TASK gives a near-interface dangling-bond defect on a Si atom bonded to three O atoms, in SiO2 on (001) silicon (model 2) (2.6 Å into the a-SiO2 from interface 1) (remark: one site in one model; its depth differs with its charge; the same calculation in HSE06 missed its lab check) a U_eff = E(q+1) + E(q−1) − 2E(q) at q = 0 of 2.07 eV.